We ran r2SCAN+SOC on Hg₃Ga₃Sb₂AsTe₃ (Cm) and found that its density of states within about 0.4 eV of the Fermi level is 0.041 states/eV per atom.
We ran HSE on InGeGaSe₃ (Fmm2) and found that its density of states within about 0.4 eV of the Fermi level is 0.269 states/eV per atom.
We ran r2SCAN+SOC on zirconium hafnium titanium germanide (Zr₄Hf₃TiGe₄) (I-42m) (on the lattice of Zr4TiNb3Ge4) and found that its density of states within about 0.4 eV of the Fermi level is 0.649 states/eV per atom.
We ran r2SCAN+SOC on intermetallic TaNb₃Ga₄ (Cm) and found that its density of states within about 0.4 eV of the Fermi level is 0.274 states/eV per atom and its energy of mixing from NbGa and TaGa in the Cmcm structure is 0.304 meV/atom.
When Pt₁₀SiGe (P-1) is calculated with GAM, the density of states within about 0.4 eV of the Fermi level is 0.820 states/eV per atom.
We ran WC on MnHfSb2 (P-3m1) and found that its density of states within about 0.4 eV of the Fermi level is 0.566 states/eV per atom, its spin polarisation near the Fermi level is -2.12 % and its largest spin moment on one atom is 3.687 μB.
When RuPt (P4/mmm) is calculated with r²SCAN, the density of states within about 0.4 eV of the Fermi level is 1.291 states/eV per atom and the highest zone-centre vibration of the computed cell is 215.9 cm⁻¹.
We ran r2SCAN+D3(BJ)-ATM on intermetallic HfCdGa₂ (C2/m) and found that its density of states within about 0.4 eV of the Fermi level is 0.291 states/eV per atom.
When B2 AlCo (Pm-3m) is calculated with r²SCAN (remark: doubtful), the density of states within about 0.4 eV of the Fermi level is 0.455 states/eV per atom and the highest zone-centre vibration of the computed cell is 404.7 cm⁻¹.
We ran r²SCAN on CoMnB (Fmmm) and found that its density of states within about 0.4 eV of the Fermi level is 0.697 states/eV per atom, its spin polarisation near the Fermi level is -21.94 %, its highest zone-centre vibration of the computed cell is 591.1 cm⁻¹ and its largest spin moment on one atom is 1.867 μB.
When zirconium tin platinum selenide (ZrSnPt₃Se₁₀) (P3m1) is calculated with vdW-DF3-opt1, the density of states within about 0.4 eV of the Fermi level is 0.216 states/eV per atom.
We ran HSE on intermetallic CaYAu₂Li₂ (Cm) and found that its density of states within about 0.4 eV of the Fermi level is 0.487 states/eV per atom and its highest zone-centre vibration of the computed cell is 379.6 cm⁻¹.
We ran AM05 on iron gallium silicide (Fe₃GaSi₂) (P6/mmm) (-1.6% biaxial strain in the (0001) plane) and found that its density of states within about 0.4 eV of the Fermi level is 0.508 states/eV per atom and its largest spin moment on one atom is 1.530 μB.
When intermetallic Sc₂Pb (P6₃/mmc) is calculated with TM, the density of states within about 0.4 eV of the Fermi level is 1.287 states/eV per atom.
We ran r²SCAN on lutetium osmium silicide (LuOs₂Si₂) (I4/mmm) and found that its density of states within about 0.4 eV of the Fermi level is 0.512 states/eV per atom and its highest zone-centre vibration of the computed cell is 445.7 cm⁻¹.
When intermetallic NbW₃ (Pm-3n) is calculated with revTPSS, the density of states within about 0.4 eV of the Fermi level is 0.695 states/eV per atom and the energy of mixing from W and Nb in the Pm-3n structure is 93.91 meV/atom.
When lanthanum gallium lead germanide (La₄Ga₂Pb₃Ge₃) (C2) is calculated with WC, the density of states within about 0.4 eV of the Fermi level is 0.496 states/eV per atom.
When strontium calcium ruthenium phosphide (SrCaRu₂P₂) (Imma) is calculated with r2SCAN+SOC, the density of states within about 0.4 eV of the Fermi level is 0.509 states/eV per atom.
We ran AM05 on MgLaScZrO (Pmmm) and found that its density of states within about 0.4 eV of the Fermi level is 0.787 states/eV per atom.
When Sc₂AsS (C2/m) is calculated with DFT-LDA, the density of states within about 0.4 eV of the Fermi level is 0.419 states/eV per atom.
We ran GGA-PBEsol on intermetallic Au₅Sn (P-1) and found that its density of states within about 0.4 eV of the Fermi level is 0.326 states/eV per atom and its highest zone-centre vibration of the computed cell is 133.4 cm⁻¹.
When intermetallic CaY₂Au₃ (P4/mmm) is calculated with DFT-LDA, the density of states within about 0.4 eV of the Fermi level is 0.609 states/eV per atom.
We ran LAK on magnesium silver platinum antimonide (Mg₂AgPtSb₂) (P-4m2) and found that its density of states within about 0.4 eV of the Fermi level is 0.249 states/eV per atom and its energy of mixing from MgPtSb and MgAgSb in the F-43m structure is -6.349 meV/atom.
When intermetallic Y₆Cd₂AlIn₃ (I4mm) is calculated with GGA-PBEsol, the density of states within about 0.4 eV of the Fermi level is 0.661 states/eV per atom, the shear modulus (Hill average) is 30.89 GPa, the Young's modulus (Hill average) is 80.08 GPa, the elastic constant C11 is 124.3 GPa, the elastic constant C12 is 12.55 GPa and the elastic constant C13 is 58.61 GPa.
When Sc3AlN (Pm-3m) is calculated with HSE, the density of states within about 0.4 eV of the Fermi level is 0.372 states/eV per atom and the highest zone-centre vibration of the computed cell is 510.8 cm⁻¹.
We ran r²SCAN on lithium rhodium silicide (LiRh₆Si₄) (P-6m2) and found that its density of states within about 0.4 eV of the Fermi level is 0.407 states/eV per atom.
We ran GGA-PBEsol on W2Ni6Mg3Zn (I4mm) and found that its density of states within about 0.4 eV of the Fermi level is 0.541 states/eV per atom, its shear modulus (Hill average) is 76.73 GPa, its Young's modulus (Hill average) is 196.6 GPa, its highest zone-centre vibration of the computed cell is 396.8 cm⁻¹, its energy of mixing from WNi3Zn2 and WNi3Mg2 in the P4/mmm structure is -7.931 meV/atom and its Poisson's ratio (Hill average) is 0.281.
We ran vdW-DF-C09 on Ga₂InNSbAs (Cm) and found that its density of states within about 0.4 eV of the Fermi level is 0.073 states/eV per atom and its energy of mixing from Ga2InNSb2 and Ga2InNAs2 in the Imm2 structure is 14.52 meV/atom.
When ZrTe₂Se (P2₁/m) is calculated with HSE12s, the density of states within about 0.4 eV of the Fermi level is 0.158 states/eV per atom.
When tantalum niobium nitride (TaNbN₂) (Amm2) is calculated with optB88-vdW, the density of states within about 0.4 eV of the Fermi level is 0.203 states/eV per atom and the energy of mixing from NbN and TaN in the P63/mmc structure is -6.978 meV/atom.
We ran AM05 on intermetallic MgIrNiGa (I-4m2) and found that its density of states within about 0.4 eV of the Fermi level is 0.394 states/eV per atom.
When Ca2RhAgN (P4/mmm) is calculated with r²SCAN, the density of states within about 0.4 eV of the Fermi level is 0.366 states/eV per atom.